First-principles data

Q: What does r²SCAN give for ZrNb3C4 (R-3m)?
A: The bulk modulus B0 is 290 GPa.

Q: What does r²SCAN give for Ba2Nb5O9 (P4/mmm)?
A: The bulk modulus B0 is 194 GPa.

Task: estimate the r²SCAN result for CoSbS (Pbca).
Answer: bulk modulus B0 122 GPa

Q: What does r²SCAN give for oxide argyrodite Li6O(PO4)Br?
A: The bulk modulus B0 is 64 GPa.

Task: estimate the r²SCAN result for ordered Na0.8Li0.2F (Immm).
Answer: bulk modulus B0 57 GPa

Q: What does r2SCAN+U give for schafarzikite-type NiSb2O4?
A: The bulk modulus B0 is 65 GPa.

Task: estimate the r²SCAN result for VMn3P4 (Pm).
Answer: bulk modulus B0 48 GPa

Q: What does r²SCAN give for ZrFeSi (Pnma)?
A: The bulk modulus B0 is 152 GPa.

Q: What does r²SCAN give for SrP2 (Pna21)?
A: The bulk modulus B0 is 37 GPa.

Q: What does r²SCAN give for LiBi4Nb3O14 (C2/c)?
A: The bulk modulus B0 is 104 GPa.

Q: What does r²SCAN give for V (Im-3m)?
A: The bulk modulus B0 is 194 GPa.
Measurements on V (Im-3m) find a bulk modulus of 162 GPa.

Task: estimate the r²SCAN result for BeAlH5 (P21).
Answer: bulk modulus B0 32 GPa

Q: What does r²SCAN give for Pu3Al (Pm-3m)?
A: The bulk modulus B0 is 60 GPa.

Task: estimate the r²SCAN result for YMoB4 (Pbam).
Answer: bulk modulus B0 221 GPa

Q: What does r2SCAN+rVV10 give for Ag2Al2Te3S (C2)?
A: The bulk modulus B0 is 52 GPa.

Task: estimate the r²SCAN result for AsSe2 (C2).
Answer: bulk modulus B0 13 GPa

Q: What does r²SCAN give for Ba4Nb3O10 (I4/mmm)?
A: The bulk modulus B0 is 149 GPa.

Task: estimate the r²SCAN result for Mn2GaC MAX phase (P63/mmc).
Answer: bulk modulus B0 165 GPa

Q: What does r2SCAN+rVV10 give for α-BaZn2As2 (Pnma)?
A: The bulk modulus B0 is 62 GPa.

Task: estimate the r²SCAN result for TaRu3 (P-6m2).
Answer: bulk modulus B0 284 GPa

Task: estimate the r²SCAN result for Ni3CdGe2 (P6/mmm).
Answer: bulk modulus B0 142 GPa

Q: What does r2SCAN+rVV10 give for ZnInSbTe (R3m)?
A: The bulk modulus B0 is 47 GPa.

Q: What does r²SCAN give for NaInSn2 (P212121)?
A: The bulk modulus B0 is 35 GPa.

Q: What does r²SCAN give for Rb3Ca2Cl7 (I4/mmm)?
A: The bulk modulus B0 is 22 GPa.